HISS+SOC gives YHfCoAs2 (P63mc) a theoretical smallest direct gap of 0.253 eV. HSE12s predicts that an ultrathin sheet of rhombohedral CdBr2 (R-3m) (2 layers) has a theoretical smallest direct gap of 4.459 eV and a hole mass (harmonic mean over directions) of 0.982 m_e. WC gives the (010) surface of BeZnS2 (Pmn21) (7.2 Å film) a theoretical smallest direct gap of 3.060 eV. GW (G0W0@r2SCAN) predicts that rhombohedral GeBi2Se4 (R3m) has a theoretical smallest direct gap of 0.471 eV.